Formula  System  Functional  Remark  Result
a free-standing (111) film of 5 cation layers cut from polar orthorhombic (Pca21) Hf0.5Zr0.5O2  polar axis c, Hf and Zr in alternate planes, at +3% biaxial strain, with 1 × (OH⁻ added on the positive face and H⁺ added on the negative face) per 48 Å² cell  r2SCAN+rVV10  not checked against measurements  mean bond length of O bound to 2 cations (at the polarization's positive face) 2.02 Å; mean Bader charge of O bound to 2 cations (at the polarization's positive face) -1.29 e; mean bond length of O bound to 3 cations (at the polarization's positive face) 2.16 Å; mean Bader charge of O bound to 3 cations (at the polarization's positive face) -1.33 e; mean bond length of O bound to 4 cations (at the polarization's positive face) 2.19 Å; mean Bader charge of O bound to 4 cations (at the polarization's positive face) -1.34 e
V2GaC MAX phase  structure optimized with r2SCAN  r2SCAN+SOC + Boltzmann transport with a constant mean free path  not checked against measurements  transverse orbital magnetoresistance Δρ/ρ (averaged over three axes, with field times mean free path at 100 T nm) 1.3 %; transverse orbital magnetoresistance Δρ/ρ (averaged over three axes, with field times mean free path at 1000 T nm) 36 %; longitudinal orbital magnetoresistance Δρ/ρ (averaged over three axes, with field times mean free path at 100 T nm) 0.39 %; longitudinal orbital magnetoresistance Δρ/ρ (averaged over three axes, with field times mean free path at 1000 T nm) 10 %
beta-Si3N4  complex of a H interstitial defect and an O interstitial defect (H_i–O_i), charge +1, C1 symmetry, local vibrational mode: the highest of 2, mainly a stretch of O-H  RPBE at r2SCAN's lattice  -  harmonic wavenumber 3369 cm-1
complex of one Hf-site Y dopant and one O vacancy at the (011)-oriented head-to-tail 90° domain wall of polar orthorhombic HfO2 (Pca21)  a twin that exchanges b and c, by the operation (a,c,b), charge +1, defect at (0, 0, 0) and (0.25, -0.25, -0.25) of the non-polar parent's cell, 3-fold O site, one defect per 74 Å² of wall  r2SCAN+rVV10  -  shortest bond of Y (at its best place at the wall) 2.11 Å; Bader charge of Y (at its best place at the wall) 2.22 e; shortest bond of Y (in its preferred domain) 2.12 Å; Bader charge of Y (in its preferred domain) 2.22 e